First-principles data

cubic CoSi$_2$ [Fm-3m], CaF2-type, [100] compression, all other stresses relaxed to zero
functional: r2SCAN
lateral strain in the [010] direction at 0.8% axial compression: 0.3 %
lateral strain in the [010] direction at 2% axial compression: 0.8 %
lateral strain in the [010] direction at 4% axial compression: 1.5 %
lateral strain in the [010] direction at 6% axial compression: 2.3 %
lateral strain in the [010] direction at 8% axial compression: 3.1 %
lateral strain in the [010] direction at 10% axial compression: 3.9 %

CH$_2$C(N)CH$_2$O* + O* → CH$_2$C(N)CHO* + OH* on Cu(111)
functional: rev-vdW-DF2
remark: this method missed its lab check
ΔE‡ from the separately adsorbed reactants: 1.00 eV

Al at the Σ9 symmetric tilt grain boundary with [1-10] tilt axis and (221) habit plane in fcc Ir, segregation site: most open Ir, boundary area per solute atom = 0.89 nm²
functional: r2SCAN
remark: this method missed its lab check
energy change on moving the solute from a substitutional site in bulk Ir to the segregation site: -0.03 eV

α-quartz SiO$_2$, $\mathrm{Ge_{Si}}$-$\mathrm{H_{i}}$ associate, charge +1, atom: O with 1 H at 1.00 Å, 1 Si at 1.73 Å and 1 Ge at 1.89 Å, 1.0 Å from the defect
functional: HSE06 ΔSCF on r2SCAN geometries
remark: such values missed their lab check
O 1s core-level shift relative to the perfect crystal: 3.51 eV

fcc Co, vanadium at a substitutional site
functional: RPBE
remark: this method missed its lab check
trace of the relaxation volume tensor: 1.2 Å3
formation energy sensitivity to equibiaxial tensile strain in the (111) plane, ∂E$_{form}$/∂ε: -20 meV/%
slope of defect formation energy vs. axial tensile strain, uniaxial stress in the [100] direction: -4 meV/%

pristine Ru(0001), reaction HfCp(NMe2)3 → Hf(C5H5)(NMe2)2* + NMe2* (HfCp(NMe2)3 = (cyclopentadienyl)tris(dimethylamido)hafnium) at a full inhibitor layer of acetylacetone (enol) (bound by Hacac → C5H7O2* + ½ H2; 2.5 per nm²), 10 Pa gas pressure, 1.57 nm² cell
functional: transition-state theory on optB88-vdW//r2SCAN+rVV10
remark: not checked against measurements; an unconfirmed saddle; the inhibitors move aside, over an unknown barrier; with estimated vibrations
log10 of the net rate per site in s⁻¹ at 150 °C, ignoring competing reactions: -25.1
log10 of the net rate per site in s⁻¹ at 250 °C, ignoring competing reactions: -21.7
log10 of the net rate per site in s⁻¹ at 350 °C, ignoring competing reactions: -19.6

interstitial Rh atom in amorphous hydrogenated silicon carbonitride, a-SiCN:H, containing 39 at.% H, mean of per-cell minimum-energy sites
functional: PBEsol on r2SCAN geometries
remark: not checked against measurements; the glass is a bond-switching model; inside a band
(3+/+) defect level above the top of the valence band: -0.60 eV

gaseous MoCpH(CO)2⁺, doublet, cation of: dicarbonyl(cyclopentadienyl)hydridomolybdenum
functional: ωB97X-D3(BJ)
zero point energy (ZPE): 2.986 eV

a-Al$_2$O$_3$ slab with 7.2 surface OH per nm², MoO2Cl2 adsorbed on a full inhibitor layer of bis(dimethylamino)dimethylsilane (bound by SiMe2(NMe2)2 + H* → SiC4H12N* + C2H7N; 1.8 per nm²), less one molecule per cell,, 1.11 nm² surface unit cell
functional: transition-state theory on optB88-vdW//r2SCAN+rVV10
remark: not checked against measurements; one patch of a glass that a learned potential made; the slab has a lower form; with estimated vibrations
E$_a$(molecular desorption, 400 °C) in the Arrhenius rate law: 1.36 eV
base-10 logarithm of the rate constant for desorption of the intact molecule in s⁻¹ at 250 °C: 4.6
base-10 logarithm of the rate constant for desorption of the intact molecule in s⁻¹ at 400 °C: 7.6
base-10 logarithm of the rate constant for desorption of the intact molecule in s⁻¹ at 550 °C: 9.4

removal of one hydrogen atom from an isolated MoHCl$_4$ molecule to leave MoCl$_4$
functional: r2SCAN-D4//ωB97X-D3(BJ)
remark: not checked against measurements
BDE(0 K): 1.37 eV

AlMe3 adsorbed on hydroxylated wurtzite ZnO(0001), with 5.6 bridging OH per nm², molecularly adsorbed at 0.92 per nm²
functional: rev-vdW-DF2//r2SCAN+rVV10
remark: not checked against measurements; partly dissociated, with a bond stretched by over 18%; the slab has an unscreened polarization field; counts from the monomer, though the vapour can be largely dimers; at best metastable, as a reacted form is lower in r2SCAN+rVV10; a bond of the surface opens
E$_{ad}$ (negative values indicate attraction to the surface): -1.93 eV

amorphous InGaZnO$_4$, O atom (bonded to 3 In and 1 Ga; 3.79 Å from the defect) at interstitial H (charge -1; as a hydroxyl; nearest metals Zn at 2.3 Å, Ga at 2.5 Å, Zn at 2.8 Å, Ga at 2.9 Å and Ga at 3.2 Å)
functional: LAK on r2SCAN geometries
remark: such values missed their lab check; a learned potential made the glass; it may ionize in a larger cell; metals trap two of the electrons, and in HSE06 such forms are almost never as stable as charge +1; includes a lasting rearrangement of the glass; the sign means little, as η is near 1
¹⁷O quadrupolar coupling constant C_Q: -1.95 MHz

Al(110) surface carrying 2.2 adsorbed oxygen atoms per nm², with no termination before adsorption, reaction H2O(g) → O(surface) + H2(g), surface unit cell of 0.90 nm²
functional: RPBE//r2SCAN+rVV10
remark: r2SCAN+rVV10 missed its lab check
avg. reaction energy, zero to current coverage: -1.31 eV

gaseous RuI2(CO)3⁻, doublet, anion of: tricarbonyldiiodoruthenium
functional: ωB97X-D3(BJ)
zero point energy (ZPE): 0.709 eV

hexagonal GaN (layered, basal planes fixed flat) with 12.5% Be cation-site occupancy and a compensating N-site vacancy fraction of 4.17%, zero external stress, random alloy modelled by one Ga$_{42}$Be$_6$N$_{46}$ SQS
functional: r2SCAN+rVV10
remark: not checked against measurements
E − E$_{wz}$: 448.1 meV per formula unit

the aqueous cleavage of the Si-C bond of Si(OSiH3)(OH)2-CH3 (a cluster model of a low-k organosilicate) by water, 3 further explicit waters, in pure water, associative path
functional: ωB97M-V/SMD//B3LYP-D4
remark: this method missed its lab check; a lower path may exist
gas-phase electronic energy term in the Gibbs free energy barrier ΔG‡ at 25 °C: 153.8 kJ/mol
continuum solvation contribution to the Gibbs energy of activation at 25 °C: -5.0 kJ/mol
ΔZPE term of the free-energy barrier ΔG‡ at 25 °C: 1.0 kJ/mol
finite-temperature enthalpy correction to the Gibbs free energy barrier (without ZPVE) at 25 °C: -4.4 kJ/mol
−TΔS‡ at 25 °C: 53.9 kJ/mol